iron indium tin antimonide (Fe6In2SnSb) [P-6m2, no. 187], FM state
functional: GGA-PBEsol
magnetic moment: 1.2 μB/atom

FeS2I [C2/m, no. 12], (001) in-plane biaxial strain of +4.5%
functional: GAM
magnetic moment: 0.0 μB/atom

L12 triiron aluminide
functional: GGA-PBEsol
magnetic moment: 1.7 μB/atom
observed: Fe3Al (Fm-3m): saturation moment per atom 1.3 μB

intermetallic MnPd2Au [Fm-3m, no. 225]
functional: LDA (VWN)
magnetic moment: 1.1 μB/atom

uranium platinum carbide (U2PtC2) [I4/mmm, no. 139]
functional: LDA
magnetic moment: 0.4 μB/atom

intermetallic Co2Al [P63/mmc, no. 194], same cell size and shape as Pd2Al
functional: LDA
magnetic moment: 0.8 μB/atom

intermetallic Co2Cu2Al3 [I4mm, no. 107]
functional: HSE
magnetic moment: 0.4 μB/atom

rhenium hexafluoride [R-3, no. 148]
functional: rVV10
magnetic moment: 0.1 μB/atom

intermetallic Sc3CoPt2 [P4/mmm, no. 123]
functional: OFR2
magnetic moment: 0.1 μB/atom

intermetallic IrNiPd4 [Amm2, no. 38], (001) in-plane biaxial strain of +1.5%
functional: GGA-PBEsol
magnetic moment: 0.3 μB/atom

intermetallic Fe2PtAgNi4 [P4/mmm, no. 123]
functional: HISS
magnetic moment: 1.3 μB/atom

ruthenium silver fluoride (RuAgF6) [R-3, no. 148], uniaxial strain ε = -2.4% along [0001]
functional: GGA-PBEsol
magnetic moment: 0.4 μB/atom

cesium uranium gold telluride (CsUAuTe3) [Cmcm, no. 63]
functional: r²SCAN
magnetic moment: 0.3 μB/atom

intermetallic NpAlGa [P63/mmc, no. 194]
functional: HISS
magnetic moment: 1.4 μB/atom

intermetallic MoCo4Pt [F-43m, no. 216], (001) in-plane biaxial strain of +1%
functional: r²SCAN
remark: doubtful
magnetic moment: 1.1 μB/atom

HfNbVTe6 [P3m1]
functional: HSE
magnetic moment: 0.2 μB/atom

iron iridium germanide (FeIr2Ge) [Fm-3m, no. 225]
functional: optB88-vdW+SOC
magnetic moment: 0.9 μB/atom

BaEuAg2Cu2Ge4 [C222, no. 21], uniaxial strain ε = -1% along [001]
functional: GGA-PBEsol
magnetic moment: 0.7 μB/atom

praseodymium aluminum hydride (PrAlH6) [R-3m, no. 166]
functional: r²SCAN
magnetic moment: 0.2 μB/atom

manganese beryllium selenide (MnBeSe2) [I-42d, no. 122], same cell size and shape as MgBeSe2
functional: HSE
magnetic moment: 1.2 μB/atom

nickel molybdenum fluoride (NiMoF6) [R-3, no. 148]
functional: HSE
magnetic moment: 0.0 μB/atom

Ru6Cd5P [Immm]
functional: r²SCAN
magnetic moment: 0.4 μB/atom

LuMn2Sn2 [I4/mmm], -4.5% biaxial strain in the (100) plane, other dimensions held
functional: r²SCAN
remark: not the ground state
magnetic moment: 0.0 μB/atom

CuMnO2 [P-1], -1% uniaxial strain along [100]
functional: HSE
magnetic moment: 0.0 μB/atom